First-principles data

PBEsol on HSE06 geometries run on bixbyite In₂O₃ [#206], Si_In-Mg_In pair, charge +1, spin 1/2, on the In site with 6 O at a mean 2.18 Å and the In site with 6 O at a mean 2.19 Å, about C1 symmetry, nucleus: In with 6 O at 2.13 to 2.23 Å, 4.76 Å from the atom with the most spin (remark: a lower, rearranged state exists) finished: e²Qq/h of ¹¹⁵In = 108 MHz, net unpaired spin inside the atomic Voronoi polyhedron = 0.002 electrons
optB88-vdW on rev-vdW-DF2 geometries run on bare Ag(111), ordered monolayer of the alkyne C20H38 (R-C≡CH → RCC* + ½ H2, R = octadecyl) (remark: not checked against measurements; a small difference, which magnifies errors) finished: energy change per molecule added on taking the packing density from 3.97 to 4.63 per nm² (negative if energy is released) = -2.4 eV, energy change per molecule added on taking the packing density from 4.63 to 5.56 per nm² (negative if energy is released) = -2.2 eV
HSE06 hybrid DFT run on diamond cubic Si [Fd-3m], Bi on Si's site next to a vacancy of Si, charge +1, spin 1, about Cs symmetry (remark: such values missed their lab check; the ground state is unsure; not corrected for spin contamination; values under 150 MHz may be the supercell's) finished: spin-spin contribution to the zero-field splitting D = -580 MHz, magnitude of the transverse zero-field splitting from dipolar spin-spin coupling alone = 33 MHz
r²SCAN with half a core hole run on Ga₂O₃ in the amorphous phase, O atom (neighbours Ga at 1.83 Å (which has 4 O), Ga at 1.85 Å (5 O), Ga at 1.89 Å (5 O)), pristine, quenched model 7, 1 eV broadening, energies calibrated against the measured ZnO peak (remark: such values missed their lab check; a learned potential made the glass) finished: O K-edge absorption onset at a cross section of 0.25 Mb = 533.11 eV, O K-edge XAS intensity-weighted average energy (IWAE, 528–548 eV) = 539.99 eV, O K-edge XAS peak position (1st of 4 peaks) = 534.4 eV, O K-edge XAS peak position (peak 2 of 4) = 537.2 eV, energy of the 3rd of 4 absorption maxima at the oxygen K edge = 542.1 eV, X-ray absorption peak energy Ep (O K edge, 4th of 4 peaks) = 546.8 eV
LC-ωPBE-D3(BJ)/SMD//B3LYP-D4 run on cleavage of the Si–N bond in the silicon nitride model cluster Si(NHSiH₃)(NH₂)₂-NHSiH₃ by aqueous OH⁻ in the presence of N(CH₃)₄⁺, 3 extra explicit H2O, [preassociated etchant] = 1 M, associative mechanism (remark: this method missed its lab check; in ωB97M-V/SMD it lies below a neighboring minimum, so is no barrier from that side) finished: Gibbs energy ΔG of the Si–N bond-breaking transition state TS3 at 25 °C referenced to infinitely separated reactants = 43.4 kJ/mol
HSE06 hybrid DFT run on a Ga dangling bond (backed by three N) with added F near the interface of Si3N4 on GaN(1-100), 0.6 Å into the GaN from interface 1 (remark: one site in one model; the site was built around H, so may be tight; a lower structure may be missing; the passivant also bonds to other atoms; not checked against measurements) finished: ΔE(passivation) with F₂ molecules as the source or sink of atoms, for εF at midgap in GaN (negative values exothermic) = -2.80 eV, defect passivation reaction energy from HF evolving 1/2 H₂, exothermic negative, EF at midgap of GaN = 0.11 eV
harmonic transition-state theory on rev-vdW-DF2 run on the reaction CH3C(CH)NC(CH2)NC(CH2)CH3* → CH3C(CH)NC(CH2)NC(CH2)CH2* + H* on Al/Cu-terminated η2-CuAl(001) (axes b < c < a) (remark: this method missed its lab check on barriers) finished: log10 of the forward rate constant in s⁻¹ at 200 °C = 3.0, log10 of the forward rate constant in s⁻¹ at 300 °C = 4.6, log10 of the forward rate constant in s⁻¹ at 400 °C = 5.8, log10(k_rev/s⁻¹) at 300 °C, per site at unit coverages = 8.8
rev-vdW-DF2 run on SiH₂Cl₂ adsorbed on the F-precovered Si-terminated C54-TiSi₂(111) surface (15.4 F/nm²), A = 1.36 nm² (remark: this method missed its lab check on clean surfaces; the surface itself rearranges; the layer rearranges into a lower form than its reference; may include a further rebuilding of the surface) finished: Ead (negative = bound) = -0.35 eV
r2SCAN meta-GGA run on NiAl [Pm-3m], Ca on Ni's site (remark: not checked against measurements; may not be converged with the cell's size) finished: defect formation energy of dissolved Ca, chemical potentials fixed by bulk Ca and bulk Ni = 4.23 eV
ωB97M-V/C-PCM//B3LYP-D4 run on the aqueous oxidation of the Si-H bond of Si(SiH3)2F-H (a cluster model of silicon) by H2O2 with HCl, 3 further explicit waters, etchant at 1 mol/L, its parts already together, multistep oxidation (remark: this method missed its lab check) finished: Gibbs free energy of the reactant complex relative to the separated reactants at 25 °C = 17.4 kJ/mol, Gibbs free energy of the intermediate (adduct) relative to the separated reactants at 25 °C = 76.8 kJ/mol, Gibbs free energy change from the free reactants to the second transition state (H–O bond forms as the Si–H and O–O bonds break) at 25 °C = 122.9 kJ/mol, G_rel of the product complex (25 °C, reference: infinitely separated reactants) = -429.3 kJ/mol
HSE06 on r²SCAN geometries run on a-InGaZnO (In:Ga:Zn = 1:2:1), O atom (bonded to 1 Ga and 2 Zn; 3.50 Å from the defect) at interstitial H (charge -1; as a hydroxyl; nearest metals In at 2.6 Å, In at 2.6 Å, Ga at 2.7 Å, Ga at 2.8 Å and Ga at 3.0 Å) (remark: such values missed their lab check; a learned potential made the glass; metals trap two of the electrons, and in HSE06 such forms are almost never as stable as charge +1; includes a lasting rearrangement of the glass) finished: nuclear quadrupole coupling constant C_Q of ¹⁷O = 4.44 MHz
PBEsol on r²SCAN geometries run on an extra Ga atom in amorphous MoN, relaxed from the largest voids, mean over sites (remark: not checked against measurements; a learned potential made the glass) finished: solution energy relative to bulk Ga = 0.16 eV